Simulation summary

Q: What does HSE06 hybrid DFT give for YNbS4 (P2/c) (on the lattice of LaNbS4)?
A: The mean nearest-neighbour distance is 2.478 Å and the mean Y-site bond distance (CN = 8) is 2.936 Å.